First-principles data

SevenNet-0+D3(BJ) (machine-learned potential) gives spinel ZnGa2O4 in Fd-3m (+3% uniaxial strain along [110]) a lowest optical phonon at the zone centre (negative if imaginary) of 106.7 cm⁻¹.

PBEsol predicts that AlCd4 in Immm has a lowest optical phonon at the zone centre (negative if imaginary) of 45.33 cm⁻¹.

PBEsol gives LaRb2S4Sc in P2/m a lowest optical phonon at the zone centre (negative if imaginary) of 59.77 cm⁻¹, a mean electronic relative permittivity of 5.347 and a long-wavelength refractive index (mean over directions) of 2.312.

PBEsol predicts that CuAu-ordered copper indium sulfide has a lowest optical phonon at the zone centre (negative if imaginary) of 65.38 cm⁻¹, a mean lattice thermal conductivity at 300 K of 12.91 W/(m K), a lattice thermal conductivity across the c axis at 300 K of 14.13 W/(m K), a lattice thermal conductivity along the c axis at 300 K of 10.48 W/(m K) and a mean lattice thermal conductivity at 300 K with a single isotope of each element of 13.01 W/(m K). When CuInS2 (chalcopyrite, I-42d) is measured, the thermal conductivity is 0.037 W/(cm K), or 3.7 W/(m K).

PBEsol predicts that HfW3B4 in Pmm2 has a lowest optical phonon at the zone centre (negative if imaginary) of 119.2 cm⁻¹, an electron-phonon coupling constant λ of 0.524 and an electrons' mean free path at 300 K of 6.326 nm.

HSE06 predicts that delafossite copper indium oxide (+3.6% shear, axes [0001] and [1-100]) has a lowest optical phonon at the zone centre (negative if imaginary) of 124.7 cm⁻¹.

r2SCAN gives Ba2GaNbO6 in Fm-3m a lowest optical phonon at the zone centre (negative if imaginary) of 130.9 cm⁻¹, a mean electronic relative permittivity of 4.712, a long-wavelength refractive index (mean over directions) of 2.171 and a birefringence (extraordinary less ordinary index) of 0.000.

r2SCAN predicts that Cd3Hg2Se5 in R3m ((10-10)-plane biaxial strain: +1%, cell clamped out of plane) has a lowest optical phonon at the zone centre (negative if imaginary) of 17.97 cm⁻¹.